Formula; Space group; System; Theory; Remark; Result
wurtzite ZnO with indium substituted on 12.5% of cation sites and a compensating cation-vacancy concentration of 6.25% of cation sites; -; unstressed, one Zn39In6O48 SQS, uniform polarity inversion across the flat-layer hexagonal state; LDA; not checked against measurements; "polarization reversal barrier 65.3 meV per formula unit; end-point energy difference of the switching path (final minus initial) at fixed dopant arrangement 7.3 meV per formula unit; switched charge density along c divided by two (Ps) 69.4 μC/cm²"
ZB GaN containing 4.17% lithium and 4.17% tantalum (cation basis); -; relaxed lattice parameters and positions (zero stress), one Ga44Li2Ta2N48 SQS, no configurational averaging; r2SCAN+rVV10; not checked against measurements; energy difference from the wurtzite phase, E − E_wurtzite 45.7 meV per formula unit
ZrN(100) slab, initially bare, with Cl surface coverage of 9.5 atoms per square nanometre; -; periodic surface cell, 0.84 nm² in area; r2SCAN+rVV10; -; "initial-state mean Bader charge of the surface zirconium atoms that go on to bond 1 added Cl 1.99 e; mean Bader charge of surface Zr bonded to 1 added Cl, after modification 2.24 e; average backbond length to N before the modification for surface Zr bound to 1 of the added Cl (intact backbonds only) 2.268 angstrom; mean bond distance from surface Zr carrying 1 added Cl to its back-bonded N neighbours, intact bonds, after modification 2.307 angstrom"
Si(100)-(2×1), with one F on each dimer atom; -; etch step (*Si)2(*SiF)Si• + SF4(g) → (*Si)2(*SiF)SiF + SF3(g) (the dangling bond taking F from SF4), 1.18 nm² cell; rev-vdW-DF2//r2SCAN+rVV10; not checked against measurements; "pre-reaction adsorption energy (negative = favorable) -0.40 eV; E(adsorbed products) − E(separated reactants) -1.76 eV"
a-InGaZnO (In:Ga:Zn = 3:2:1); -; In atom (bonded to 6 O at 2.10 to 2.34 Å), sample 5, generated by quenching, no defect introduced; LAK on r2SCAN geometries; "such values missed their lab check, which had only other elements; a learned potential made the glass"; ¹¹⁵In quadrupolar coupling constant C_Q 206 MHz
bare (111)-oriented iridium surface; -; "C atom (in C8H24N4Ta; bonded to 3 H and N; one of 8 alike) of the adsorbed product of the step Ta(NMe2)5 → Ta(NMe2)4* + NMe2*, adsorbed at a surface density of 0.98 × 10¹⁴ per cm²"; r2SCAN+rVV10; the product may have lower forms; "minimum C–H bond length 1.09 angstrom; C-H bond length (max) 1.10 angstrom; C–N bond length 1.47 angstrom; height h above the top non-H atom of the adsorbate-free slab 2.8 angstrom"
m-hafnium oxide; -; Cu_i–C_O complex, charge 0, spin 1/2, on the O site with 4 Hf at a mean 2.20 Å, about C1 symmetry, nucleus: C with 1 Cu at 1.87 Å and 4 Hf at 2.20 to 2.33 Å, part of the defect and with the most spin; r2SCAN on HSE06 geometries; in a test radical the isotropic part was over 25% off the all-electron value; "carbon-13 contact hyperfine coupling 85.2 MHz; b(¹³C) (where A∥ = a + 2b) 54.2 MHz"
HZO (HfZrO4); #7; La_Zr–C_O complex, polar orthorhombic phase, Hf and Zr in alternate (001) planes, charge 0, at a 3-fold site of O, C1 symmetry, local vibrational mode: the only one, mainly a stretch of O-C; r²SCAN; its lab check passed, but had no case like this; "vibrational frequency in the harmonic approximation 934 cm-1; harmonic vibrational wavenumber after ¹²C → ¹³C isotopic substitution of the defect's C 912 cm-1; harmonic wavenumber after ¹⁶O → ¹⁸O isotopic substitution of one oxygen atom 1.44 Å from the defect's carbon 915 cm-1"
Rh(CH2CHCH2)(CH2CHCH) adsorbed on Al/Rh-terminated RhAl(110) precovered with 3.0 I per nm²; -; 1.01 nm² cell; rev-vdW-DF2; this method missed its lab check on clean surfaces; "E_f [reference phases: Rh(s), CH4(g), H2(g)] 5.34 eV; change in adsorption energy relative to the clean surface (positive = weaker binding) 0.30 eV"
gallium nitride (GaN); -; v_N–Mn_Ga complex, charge -1, spin 2, about C1 symmetry, nucleus: Ga with 3 N at 1.96 to 2.00 Å, 2.82 Å from the atom with the most spin; r2SCAN on HSE06 geometries; may be spin-contaminated; local spin population from Voronoi analysis -0.032 electrons
the reaction ScCp2Cl* → ScCp2* + Cl* on Al/Sc-terminated Al3Sc(111) precovered with 6.9 CH3 per nm²; -; 2.03 nm² cell; harmonic transition-state theory on r2SCAN+rVV10//rev-vdW-DF2; "the same calculation in rev-vdW-DF2 missed its lab check on clean surfaces' barriers; may be too fast, as any rise to the separated fragments isn't counted"; "log10(kf/s⁻¹) at 200 °C 0.1; log10(kf/s⁻¹) at 300 °C 2.2; log10(kf/s⁻¹) at 400 °C 3.7; log10(sr) at 300 °C, with sr the reactive sticking coefficient without blocking by the layer -8.8"
self-trapped holes (a peroxide at charge +2) in amorphous In-Ga oxide (In:Ga = 1:5); -; Fermi energy at the CB minimum, relative to the defect-free film; HSE06; "a learned potential made the glass; not checked against measurements, and a related check on crystals missed"; σ(E_form) across sites, EF = E_VBM, charge +2 0.31 eV
aluminum nitride (AlN); -; K_Al center, charge +1, spin 3/2, about C3v symmetry, nucleus: N with 4 Al at 1.86 to 1.90 Å, 2.77 Å from the atom with the most spin, mean of 6 alike; HSE06; "a state with opposed spins is lower; the ground state is unsure"; "¹⁴N isotropic hyperfine coupling constant 1.55 MHz; ¹⁴N anisotropic hyperfine constant b (A∥ = a + 2b) 0.92 MHz; quadrupolar coupling constant CQ for nitrogen-14 -0.09 MHz; local spin population from Voronoi analysis 0.046 electrons; local s-channel spin population (PAW-sphere projection) 0.002 electrons; site-projected net spin of p character (PAW sphere) 0.034 electrons"
Al4Sb3As; P-43m; interstitial W, an ordered alloy; r2SCAN+rVV10 with HSE06 band edges; "a lower state may be missing; spin-orbit coupling matters here, and is left out; less sure for a partly filled d or f shell"; "double donor level (2+/+) above Ev 0.35 eV; double donor level (2+/+) below Ec 1.07 eV; donor level (+/0) above Ev 0.79 eV; donor ionization energy (+/0) 0.64 eV"
monoclinic Al7BN8; #8; Ru_i center, ordered alloy; DD-RSH-CAM; "a lower state may be missing; this method missed its lab check"; highest thermodynamically stable charge state 4 e
reaction Rh(CH2CHCH2)(CO)2* → Rh(CH2CHCH)(CO)2* + H* on Si-terminated MnP-type RhSi(011) (axes b < a < c) precovered with 3.8 CH2CHCH2 per nm²; -; slab area 1.58 × 10⁻¹⁴ cm² per cell; RPBE//rev-vdW-DF2; "the layer has a lower arrangement that the search missed; the barrier may be far too high, as the path may not begin at the reactant's lowest pose; the barrier may be too low, as DFT didn't follow the whole path; any barrier to entering the layer is left out"; apparent activation barrier, referenced to the gas-phase reactant 2.09 eV
(101) surface of α-cristobalite SiO2 with a single-silanol density of 4.9 nm⁻²; -; "etch step (*CH2)2(*O)SiF + HF(g) + H2O(g) → (*CH2)2SiF2 + *OH + H2O(g) (HF breaking the Si-O back bond, with H2O as the proton's relay; CH2 in place of two of the site's O neighbours), simulation box with 1.63 nm² in-plane area"; HSE06-D3(BJ)//r2SCAN+rVV10 with a CCSD(T) cluster correction; "r2SCAN+rVV10 missed its lab check on barriers; a higher saddle may lie on the way; a lower path may exist; the saddle covers only a later part of the step; the saddle covers only part of the step"; Ea,rev (from adsorbed products) 1.86 eV
rutile titanium dioxide; -; Os_Ti center, total magnetic moment 0 μB for q = +4 and 1 μB for q = +3; r²SCAN; "an unsure charge correction; depends on the cell's size; this method missed its lab check"; "transition level (4+/3+) above Ev 0.35 eV; transition level (4+/3+) below Ec 1.86 eV"
a-InGaZnO (In:Ga:Zn = 3:1:1); -; "O atom (bonded to 2 In and 1 Ga; 1.63 Å from the defect) at interstitial H (charge +1; as a hydroxyl; nearest metals In at 2.6 Å, Ga at 2.7 Å, In at 2.7 Å, In at 2.8 Å and In at 2.8 Å)"; r²SCAN; "not checked against measurements; a learned potential made the glass; without the cell's charged background, about 0.2 eV higher per unit of positive charge; with the core hole its sign may differ"; "initial-state O 1s binding energy relative to the average for oxygen in the defect-free film 0.01 eV; initial-state chemical shift of the O 1s XPS binding energy from the same atom's defect-free value 0.30 eV"
gaseous AlMe2(OSiMe3); -; name: dimethyl(trimethylsiloxo)aluminium; CCSD(T)//ωB97X-D3(BJ); "not checked against measurements; the ion is at best metastable"; "AEA 0.07 eV; VDE of the anion 0.94 eV"
bare (10-10) face of beta-Si3N4; -; C atom (bonded to O, and to 2 N of the surface) of intact adsorbed CO, adsorbed at a surface density of 0.76 × 10¹⁴ per cm²; PBEsol ΔSCF on r2SCAN+rVV10 geometries; "not checked against measurements; a bond of the surface opens; less sure, as electrons probably drifted into a level that the hole pulls down"; C 1s XPS chemical shift referenced to the C atom bonded to O in the free CO molecule -2.83 eV
WCl5 on unpassivated C54-TiSi2(001); -; 0.64 intact molecules per nm²; r2SCAN+rVV10; "not checked against measurements; the thin slab distorts; the surface is metastable, as it has a lower form; at best metastable, as a reacted form is lower in r2SCAN+rVV10"; adsorption energy E_ads (negative = exothermic) -6.76 eV
low-density amorphous InGaZnO4 (5.24 g/cm³); -; "O atom (bonded to 3 In; 2.96 Å from the defect) at an O vacancy with one H 3.7 Å away (charge -1; as H on metal; the missing O was bonded to 1 In and 2 Zn; the metals nearest to the vacant site are In at 1.7 Å, Zn at 1.8 Å, Zn at 1.9 Å, Zn at 2.5 Å and Zn at 3.2 Å)"; r²SCAN; "such values missed their lab check; a learned potential made the glass; metals trap two of the electrons, and in HSE06 such forms are almost never as stable as charge +1"; "¹⁷O quadrupole coupling constant (C_Q) 4.97 MHz; asymmetry ηQ of the quadrupole coupling tensor 0.80"
short-circuited Pt(111)/wurtzite Al0.67Sc0.33N(0001)/Pt(111) capacitor; -; 8 cation planes thick, ordered alloy with zigzag chains of the rarer cation, fcc Pt strained to fit the film, abrupt single-domain model, with Sc in place of all the outermost cations at its top interface, at the top electrode; PBEsol on r2SCAN+rVV10 geometries; "the same calculation in r2SCAN+rVV10 missed its lab check; a band edge may be pinned at the Fermi level; includes any change in the interface's bonding"; n-type Schottky barrier for P away from the electrode relative to P toward it -0.71 eV
amorphous HfO2 film on amorphous In3GaZn2O8; -; "O atom (bonded to 1 H at 0.98 Å and 2 Hf at 2.22 to 2.32 Å; bonded to the added H; 5.7 Å into the amorphous HfO2 from the interface) at interstitial H (charge +1; 5.6 Å into the amorphous HfO2 from the interface) in a stack"; HSE06 ΔSCF; "atoms' shifts narrowly missed their lab check; one small model of the interface"; EB(O 1s, with defect) − EB(O 1s, same atom without defect) 2.17 eV
a Ga dangling bond (backed by three N) with added NH2 near the interface of SiO2 on the polar faces of GaN; -; 0.6 Å into the GaN from interface 1, the Ga face, (0001), of GaN against SiO2; HSE06; "one site in one model; the passivant also bonds to other atoms; its depth differs with its charge; this method missed its lab check"; isotropic N-14 hyperfine coupling constant of the atom with the largest spin density, charge state +1 29.7 MHz
additional germanium atom in the amorphous NbN matrix; -; optimized from starting points in the largest free-volume pockets, avg. over sites; PBEsol on r2SCAN geometries; "the same calculation in r2SCAN missed its lab check; a learned potential made the glass; the glass settled further at some sites; single hops understate the barrier to diffusion"; "lowest single-hop migration barrier 2.05 eV; E_sol(TS) of the lowest-barrier hop, ref. bulk Ge 2.86 eV"
unterminated α-Al2O3(1-102); -; recoil ejection of O from the surface, primary knock-on atom O, 0.92 Å deeper than the outermost atom, 4 O–Al bonds to the slab, directed along the normal toward vacuum, 1.22 nm² cell, 0 K; HSE06 on r2SCAN geometries; not checked against measurements; unrelaxed binding energy of O (cost of removal as a neutral atom, all atoms fixed) 9.63 eV
formation of CHOH* and O* from HCOOH* on the Mo(321) slab with Cp preadsorbed at a surface density of 2.4 nm⁻²; -; slab area 1.67 × 10⁻¹⁴ cm² per cell; harmonic transition-state theory on rev-vdW-DF2; "this method missed its lab check on clean surfaces' barriers; the layer has a lower arrangement that the search missed; any barrier to entering the layer is left out"; log10(sr) at 300 °C, with sr the reactive sticking coefficient without blocking by the layer 0.0
SiBr2Cl2 adsorbed on Si-terminated ZrSi2(021) (axes c < a < b); -; -; rev-vdW-DF2; this method missed its lab check on binding energies; "G_ads (harmonic), 10 Pa, 200 °C 0.85 eV; G_ads (harmonic), 10 Pa, 300 °C 1.10 eV; G_ads (harmonic), 10 Pa, 400 °C 1.36 eV"
dissociation of adsorbed Ni(CH2CHCH2)2 into adsorbed Ni(CH2CHCH2)(CH2CHCH) and H on CH3CH(CH2)CH3-precovered Al/Ni-terminated NiAl(110) (2.1 CH3CH(CH2)CH3/nm²); -; slab area 0.94 × 10⁻¹⁴ cm² per cell; harmonic transition-state theory on RPBE//rev-vdW-DF2; "may be too fast, as any rise to the separated fragments isn't counted; the reactant is unbound in this method, so this means little"; "log10(kf/s⁻¹) at 200 °C 11.7; log10(kf/s⁻¹) at 300 °C 12.0; log10(kf/s⁻¹) at 400 °C 12.2"
bare (0001)-oriented ruthenium surface; -; ordered monolayer of the carboxylic acid C12H22O2 (R-COOH → RCOO* + ½ H2, R = undec-10-enyl), molecules packed at 3.97 per nm², 1 to a cell; rev-vdW-DF2; "this kind of calculation missed its lab check; such tilts were far too large"; tail tilt angle θ from the surface normal 45 deg